Simulation summary

At the VASP (PBE) level, Sb in Si(001) under +0.5% strain exposed to H at Δμ_H = −0.28 eV shows a surface energy per unit area of 0.538 J m-2, a chemical potential for surface clearing of -0.950 eV, an average surface stress σ<sub>s</sub> of 0.537 N/m, a chemical-potential margin to the nearest phase boundary of 0.15 eV and a ΔE<sub>seg</sub> of -1.28 eV.

According to PBEsol with the dimer method, the Zn primary knock-on atom in GaN strained by +0.5% has an activation energy for return of 0.621 eV.

According to r2SCAN+rVV10, the (3 3 1) half-Heusler MgPdSb surface has a surface energy of 1.14 J m-2.

According to r²SCAN, KCu4Sb2 (R-3m) has a mean atomic volume of 20.6 Å³/atom.